First-principles data

The reaction C6H9* + H2O → hexyne + OH* at a full inhibitor layer of 3-hexyne (bound by hexyne → C6H9* + ½ H2; 3.2 per nm²) on clean (0001) facet of Ru (lateral cell area 1.57 nm², under 10 Pa of gas) was studied in transition-state theory on optB88-vdW//r²SCAN+rVV10 (remark: r2SCAN+rVV10 missed its lab check on layers' densities and losses; a higher saddle may lie on the way; the loss may only thin the layer), where its log10 of the site-normalized net reaction rate in s⁻¹ at 150 °C, with competing channels neglected equals -14.5, its log10 of the site-normalized net reaction rate in s⁻¹ at 250 °C, with competing channels neglected equals -10.3, its log10 of the site-normalized net reaction rate in s⁻¹ at 350 °C, with competing channels neglected equals -7.4 and its log10 of the site-normalized net reaction rate in s⁻¹ at 450 °C, with competing channels neglected equals -5.3.

Within transition-state theory on r²SCAN+rVV10, the reaction Ta(NtBu)(NMe2)3 → C10H26N4Ta* + H* (by C-H scission; Ta(NtBu)(NMe2)3 = (tert-butylimido)tris(dimethylamido)tantalum) at a full inhibitor layer of butanethiol (bound by BuSH → C4H9* + S* + ½ H2; 2.7 per nm²), less one molecule per cell, on clean (110) facet of W (lateral cell area 1.48 nm², under 10 Pa of gas) (remark: not checked against measurements; an unconfirmed saddle; assumes that the H is carried off; the inhibitors move aside, over an unknown barrier; with estimated vibrations) is found to have a log10 of the site-normalized net reaction rate in s⁻¹ at 150 °C, with competing channels neglected of -0.9, a log10 of the site-normalized net reaction rate in s⁻¹ at 250 °C, with competing channels neglected of -2.1 and a log10 of the site-normalized net reaction rate in s⁻¹ at 350 °C, with competing channels neglected of -2.8.

Within transition-state theory on r²SCAN+rVV10, the reaction [C6H6N]* + Hf(MeCp)2Me(OMe) → Me* + [C6H6N]Hf(MeCp)2(OMe) (Hf(MeCp)2Me(OMe) = methoxo(methyl)bis(methylcyclopentadienyl)hafnium) at a full inhibitor layer of aniline (bound by aniline → C6H6N* + ½ H2; 5.4 per nm²), less one molecule per cell, on bare Cu(111) (1.48 nm² cell, gas at 10 Pa) (remark: not checked against measurements; a higher saddle may lie on the way; a surface atom is drawn up, over an unknown barrier; an inhibitor lifts off the surface, over an unknown barrier; from a constrained structure, not a true saddle; the separated products may be too high; with estimated vibrations) is found to have a log10 of the site-normalized net reaction rate in s⁻¹ at 150 °C, with competing channels neglected of -20.0, a log10 of the site-normalized net reaction rate in s⁻¹ at 250 °C, with competing channels neglected of -16.6 and a log10 of the site-normalized net reaction rate in s⁻¹ at 350 °C, with competing channels neglected of -14.5.

The reaction O-H* + MoCl5 → O-MoCl4* + HCl at a full inhibitor layer of butyl(dimethylamino)dimethylsilane (bound by SiMe2(nBu)(NMe2) + H* → SiC6H15* + C2H7N; 2.1 per nm²) on amorphous SiO2 with 4.1×10¹⁴ OH/cm² (lateral cell area 1.45 nm², under 10 Pa of gas) was studied in transition-state theory on rev-vdW-DF2//r²SCAN+rVV10 (remark: not checked against measurements; from a constrained structure, not a true saddle; one patch of a glass that a learned potential made; the slab has a lower form; with estimated vibrations), where its log10 of the site-normalized net reaction rate in s⁻¹ at 250 °C, with competing channels neglected equals -7.0, its log10 of the site-normalized net reaction rate in s⁻¹ at 400 °C, with competing channels neglected equals -5.6 and its log10 of the site-normalized net reaction rate in s⁻¹ at 550 °C, with competing channels neglected equals -4.6.

Within transition-state theory on HSE06-D3(BJ)//r²SCAN+rVV10, the reaction [C4H9O3P]H* + Ru(EtCp)2 → [C4H9O3P]Ru(EtCp)* + EtCpH (Ru(EtCp)2 = bis(ethylcyclopentadienyl)ruthenium) at a full inhibitor layer of butylphosphonic acid (bound by BuPO3H2 + H* → PC4H10O3* + H2; 5.1 per nm²) on H/Si(100)-(2×1) at one H per dimer atom (lateral cell area 1.18 nm², under 10 Pa of gas) (remark: not checked against measurements; from a constrained structure, not a true saddle; the final products' energy is unknown; with estimated vibrations) is found to have a log10 of the site-normalized net reaction rate in s⁻¹ at 150 °C, with competing channels neglected of -82.9, a log10 of the site-normalized net reaction rate in s⁻¹ at 250 °C, with competing channels neglected of -67.7 and a log10 of the site-normalized net reaction rate in s⁻¹ at 350 °C, with competing channels neglected of -57.3.

The reaction MoOCl4 → MoOCl3* + Cl* at a full inhibitor layer of butylphosphonic acid (bound by BuPO3H2 → PC4H10O3* + ½ H2; 5.9 per nm²) on clean (110) facet of Mo (lateral cell area 1.54 nm², under 10 Pa of gas) was studied in transition-state theory on rev-vdW-DF2//r²SCAN+rVV10 (remark: not checked against measurements; each molecule is taken to wait as the bound ion; from a constrained structure, not a true saddle; the adsorbed precursor is ionized, so this holds only at about one per cell; the final products' energy is unknown; with estimated vibrations), where its log10 of the site-normalized net reaction rate in s⁻¹ at 250 °C, with competing channels neglected equals -58.0, its log10 of the site-normalized net reaction rate in s⁻¹ at 400 °C, with competing channels neglected equals -43.7 and its log10 of the site-normalized net reaction rate in s⁻¹ at 550 °C, with competing channels neglected equals -35.8.

The reaction [C5H9O2]* + MoCl5 → Cl* + [C5H9O2]MoCl4* at a full inhibitor layer of pivalic acid (bound by tBuCOOH + OH* → C5H9O2* + H2O; 3.6 per nm²) on amorphous Al2O3 with 7.2×10¹⁴ OH/cm² (lateral cell area 1.11 nm², under 10 Pa of gas) was studied in transition-state theory on rev-vdW-DF2//r²SCAN+rVV10 (remark: not checked against measurements; from a constrained structure, not a true saddle; one patch of a glass that a learned potential made; the final products' energy is unknown; the slab has a lower form; with estimated vibrations), where its log10 of the site-normalized net reaction rate in s⁻¹ at 250 °C, with competing channels neglected equals -35.0, its log10 of the site-normalized net reaction rate in s⁻¹ at 400 °C, with competing channels neglected equals -27.7 and its log10 of the site-normalized net reaction rate in s⁻¹ at 550 °C, with competing channels neglected equals -23.1.

Within transition-state theory on optB88-vdW//r²SCAN+rVV10, the reaction [CH3O]* + Ru(EtCp)(dmpd) → dmpd* + [CH3O]Ru(EtCp) (Ru(EtCp)(dmpd) = (2,4-dimethylpentadienyl)(ethylcyclopentadienyl)ruthenium) at a full inhibitor layer of trimethoxy(propyl)silane (bound by Si(nPr)(OMe)3 → SiC5H13O2* + CH3O*; 1.7 per nm²) on bare TiN(100) (1.78 nm² cell, gas at 10 Pa) (remark: not checked against measurements; from a constrained structure, not a true saddle; its electronic state is in doubt; the final products' energy is unknown; with estimated vibrations) is found to have a log10 of the site-normalized net reaction rate in s⁻¹ at 150 °C, with competing channels neglected of -53.5, a log10 of the site-normalized net reaction rate in s⁻¹ at 250 °C, with competing channels neglected of -43.6 and a log10 of the site-normalized net reaction rate in s⁻¹ at 350 °C, with competing channels neglected of -36.8.

Within transition-state theory on optB88-vdW//r²SCAN+rVV10, the reaction O-H* + Hf(MeCp)2Me(OMe) → O-Hf(MeCp)2(OMe)* + CH4 (Hf(MeCp)2Me(OMe) = methoxo(methyl)bis(methylcyclopentadienyl)hafnium) at a full inhibitor layer of bis(dimethylamino)dimethylsilane (bound by SiMe2(NMe2)2 + H* → SiC4H12N* + C2H7N; 1.7 per nm²), less one molecule per cell, on amorphous HfO2 with 6.7 OH per nm² (1.19 nm² cell, gas at 10 Pa) (remark: not checked against measurements; a spectator ligand has slipped on or left its metal; one patch of a glass that a learned potential made; with estimated vibrations) is found to have a log10 of the site-normalized net reaction rate in s⁻¹ at 150 °C, with competing channels neglected of -9.5, a log10 of the site-normalized net reaction rate in s⁻¹ at 250 °C, with competing channels neglected of -5.8 and a log10 of the site-normalized net reaction rate in s⁻¹ at 350 °C, with competing channels neglected of -5.0.

Within transition-state theory on optB88-vdW//r²SCAN+rVV10, the reaction O-H* + HfCl4 → O-HfCl3* + HCl at a full inhibitor layer of butanethiol (bound by BuSH + OH* → C4H9S* + H2O; 2.7 per nm²) on amorphous TiO2 with 4.1 OH per nm² (1.46 nm² cell, gas at 10 Pa) (remark: not checked against measurements; an unconfirmed saddle; one patch of a glass that a learned potential made; with estimated vibrations) is found to have a log10 of the site-normalized net reaction rate in s⁻¹ at 150 °C, with competing channels neglected of 0.0, a log10 of the site-normalized net reaction rate in s⁻¹ at 250 °C, with competing channels neglected of 3.0 and a log10 of the site-normalized net reaction rate in s⁻¹ at 350 °C, with competing channels neglected of 4.0.

The reaction O-H* + HfCl4 → O-HfCl3* + HCl at a full inhibitor layer of trimethoxy(propyl)silane (bound by Si(nPr)(OMe)3 + H* → SiC5H13O2* + CH4O; 2.3 per nm²), less one molecule per cell, on hydroxylated m-ZrO2(-111) slab carrying 4.5 bridging OH per nm² (lateral cell area 1.33 nm², under 10 Pa of gas) was studied in transition-state theory on HSE06-D3(BJ)//r²SCAN+rVV10 (remark: not checked against measurements; no saddle was found; the products lie above the transition state; with estimated vibrations), where its log10 of the site-normalized net reaction rate in s⁻¹ at 150 °C, with competing channels neglected equals 1.8, its log10 of the site-normalized net reaction rate in s⁻¹ at 250 °C, with competing channels neglected equals 4.0 and its log10 of the site-normalized net reaction rate in s⁻¹ at 350 °C, with competing channels neglected equals 4.1.

Within transition-state theory on ωB97M-V//r²SCAN+rVV10, the reaction O-H* + butanal → O-(butanal·H)* on amorphous MoO3 with 4.1 OH/nm² (model of the native oxide on Mo) (lateral cell area 1.46 nm², under 10 Pa of gas) (remark: r2SCAN+rVV10 missed its lab check on sticking probabilities; an upper limit; from a constrained structure, not a true saddle; one patch of a glass that a learned potential made; the product can fall back, so it assumes a further step that takes 1 s; with estimated vibrations) is found to have a log10 of the site-normalized net reaction rate in s⁻¹ at 150 °C, with competing channels neglected of -3.5, a log10 of the site-normalized net reaction rate in s⁻¹ at 250 °C, with competing channels neglected of -5.6, a log10 of the site-normalized net reaction rate in s⁻¹ at 350 °C, with competing channels neglected of -7.1 and a log10 of the site-normalized net reaction rate in s⁻¹ at 450 °C, with competing channels neglected of -8.1.

The reaction HfCp2Me2 → Hf(C5H5)2Me* + Me* (with further changes of bonds; HfCp2Me2 = bis(cyclopentadienyl)dimethylhafnium) on bare C54-phase TiSi2(001) (lateral cell area 1.57 nm², under 10 Pa of gas) was studied in transition-state theory on r²SCAN+rVV10 (remark: this method missed its lab check on sticking probabilities; a lower path may exist; a lower, reacted state exists; other bonds change too; the product can fall back, so it assumes a further step that takes 1 s; the slab has a lower form; with estimated vibrations), where its log10 of the site-normalized net reaction rate in s⁻¹ at 150 °C, with competing channels neglected equals -4.0, its log10 of the site-normalized net reaction rate in s⁻¹ at 250 °C, with competing channels neglected equals -4.2, its log10 of the site-normalized net reaction rate in s⁻¹ at 350 °C, with competing channels neglected equals -5.9 and its log10 of the site-normalized net reaction rate in s⁻¹ at 450 °C, with competing channels neglected equals -7.2.

Within transition-state theory on r²SCAN+rVV10, the reaction N-H* + HfCp(NMe2)3 → N-Hf(C5H5)(NMe2)2* + HNMe2 (HfCp(NMe2)3 = (cyclopentadienyl)tris(dimethylamido)hafnium) at a full inhibitor layer of benzenethiol (bound by PhSH + NH2* → C6H5S* + NH3; 3.4 per nm²), less one molecule per cell, on amorphous Si3N4 surface with 4.3 NH2 nm⁻² and 4.3 NH nm⁻² (lateral cell area 1.16 nm², under 10 Pa of gas) (remark: not checked against measurements; its edge-sharing tetrahedra may be unusually reactive; one patch of a glass that a learned potential made; the slab has a lower form; with estimated vibrations) is found to have a log10 of the site-normalized net reaction rate in s⁻¹ at 150 °C, with competing channels neglected of -16.2, a log10 of the site-normalized net reaction rate in s⁻¹ at 250 °C, with competing channels neglected of -14.1 and a log10 of the site-normalized net reaction rate in s⁻¹ at 350 °C, with competing channels neglected of -12.7.

The reaction HfCp2Me2 → Hf(C5H5)2Me* + Me* (HfCp2Me2 = bis(cyclopentadienyl)dimethylhafnium) on amorphous Ta2O5 with 4.7×10¹⁴ OH/cm² (lateral cell area 1.27 nm², under 10 Pa of gas) was studied in transition-state theory on rev-vdW-DF2//r²SCAN+rVV10 (remark: this method missed its lab check on sticking probabilities; one patch of a glass that a learned potential made; the product can fall back, so it assumes a further step that takes 1 s; the slab has a lower form; with estimated vibrations), where its log10 of the site-normalized net reaction rate in s⁻¹ at 150 °C, with competing channels neglected equals 0.0, its log10 of the site-normalized net reaction rate in s⁻¹ at 250 °C, with competing channels neglected equals -3.0, its log10 of the site-normalized net reaction rate in s⁻¹ at 350 °C, with competing channels neglected equals -5.0 and its log10 of the site-normalized net reaction rate in s⁻¹ at 450 °C, with competing channels neglected equals -6.4.

The reaction [C4H9S]* + MoO2Cl2 → Cl* + [C4H9S]MoO2Cl at a full inhibitor layer of butanethiol (bound by BuSH → C4H9S* + ½ H2; 5.4 per nm²), less one molecule per cell, on clean (111) facet of Pt (lateral cell area 1.67 nm², under 10 Pa of gas) was studied in transition-state theory on r²SCAN+rVV10 (remark: not checked against measurements; from a constrained structure, not a true saddle; the adsorbed precursor is ionized, so this holds only at about one per cell; the products lie above the transition state; the separated products may be too high; the top may be a constrained point on the way into the layer; with estimated vibrations), where its log10 of the site-normalized net reaction rate in s⁻¹ at 250 °C, with competing channels neglected equals -6.9, its log10 of the site-normalized net reaction rate in s⁻¹ at 400 °C, with competing channels neglected equals -4.1 and its log10 of the site-normalized net reaction rate in s⁻¹ at 550 °C, with competing channels neglected equals -2.4.

The reaction MoO2Cl* + H2 → (MoO2Cl·H2)* (with its H-H bond parted) on amorphous WO3 with 4.1 OH per nm² (a model of tungsten's native oxide), carrying the product of O-H* + MoO2Cl2 → O-MoO2Cl* + HCl (1.46 nm² cell, gas at 10 Pa) was studied in transition-state theory on r²SCAN+rVV10 (remark: not checked against measurements; a spin crossing wasn't calculated; one patch of a glass that a learned potential made; the path was followed in a higher electronic state; the precursor's own reaction is doubtful; the product can fall back, so it assumes a further step that takes 1 s; with estimated vibrations), where its log10 of the site-normalized net reaction rate in s⁻¹ at 150 °C, with competing channels neglected equals -17.9, its log10 of the site-normalized net reaction rate in s⁻¹ at 250 °C, with competing channels neglected equals -14.0, its log10 of the site-normalized net reaction rate in s⁻¹ at 350 °C, with competing channels neglected equals -11.3 and its log10 of the site-normalized net reaction rate in s⁻¹ at 450 °C, with competing channels neglected equals -10.1.